Computed values

| formula | space group | functional | result |
|---|---|---|---|
| MgO6Se2Tl2 | R-3m | r²SCAN | O 2p electron count per atom (filled states) 4.9; DOS-weighted average of E − E_VBM over occupied O 2p states -3.01 eV |
| F5V | Pnma | r2SCAN+rVV10 | V 3d electron count per atom (filled states) 2.6; DOS-weighted average of E − E_VBM over occupied V 3d states -3.38 eV; F 2p electron count per atom (filled states) 5.4; DOS-weighted average of E − E_VBM over occupied F 2p states -1.80 eV |